Computed values

| Crystal | Symmetry | Case | Theory | Remark | Result |
|---|---|---|---|---|---|
| PtAgF6 | R-3 | neutral F vacancy, 32-atom cell | r2SCAN+SOC | - | electronic DOS in a window of about ±0.4 eV centered on the Fermi energy 0.616 states/eV per atom |
| Sc₆SiS₅ | C2/m | - | LDA | - | electronic DOS in a window of about ±0.4 eV centered on the Fermi energy 0.444 states/eV per atom |
| Pt3Ni4Ge4 | P3m1 | neutral Ni vacancy (next to 6 Ge, 3 Ni and 4 Pt), 33-atom cell | PBEsol | - | electronic DOS in a window of about ±0.4 eV centered on the Fermi energy 0.492 states/eV per atom |
| Ca₃Nb₃Ir₆AlZn₂ | F222 | - | PBEsol | - | electronic DOS in a window of about ±0.4 eV centered on the Fermi energy 0.602 states/eV per atom; excess enthalpy over a mechanical mixture of I4̄m2 CaNbIr₂Al and I4̄m2 CaNbIr₂Zn -5.511 meV atom⁻¹ |
| tin ditelluride | Pa3̄ | - | PBEsol | doubtful | electronic DOS in a window of about ±0.4 eV centered on the Fermi energy 0.569 states/eV per atom |
| C15 ScAl₂ | - | Si atom occupying an Al lattice site, 1 in 16 | r2SCAN | - | electronic DOS in a window of about ±0.4 eV centered on the Fermi energy 0.464 states/eV per atom |
| Ba3ZrRu2O9 | P63/mmc | Cl substituting for O (next to 2 Ru), 1 in 18 | HSE06 | doubtful: the cells may differ in a second way, such as a distortion that only some of them made, so their differences needn't come from the stated change | electronic DOS in a window of about ±0.4 eV centered on the Fermi energy 0.141 states/eV per atom |
| A15 Mo₃Sn | - | Ir atom occupying a Sn lattice site, 1 in 8 | r2SCAN | - | electronic DOS in a window of about ±0.4 eV centered on the Fermi energy 0.595 states/eV per atom |
| A15 Nb3Pt | Pm-3n | Ni substituting for Pt, 12.5% Ni | OFR2 | doubtful: the average over energy may be far from the value at the Fermi level itself, and can even change the other way | electronic DOS in a window of about ±0.4 eV centered on the Fermi energy 1.084 states/eV per atom |
| Sr₂MgPd₃Ge₄ | P4̄m2 | neutral Ge vacancy (site 1 of 3), 30-atom cell | BEEF-vdW | - | electronic DOS in a window of about ±0.4 eV centered on the Fermi energy 0.506 states/eV per atom |
| CsMnVCl₆ | P312 | - | r2SCAN | doubtful: the run may have ended in a false, metastable or unconverged electronic or spin state | electronic DOS in a window of about ±0.4 eV centered on the Fermi energy 0.407 states/eV per atom |
| Sc₃ZrSn₂ | P4̄m2 | neutral Sc antisite on the Zr site, 24-atom cell | r2SCAN+SOC | - | electronic DOS in a window of about ±0.4 eV centered on the Fermi energy 0.732 states/eV per atom |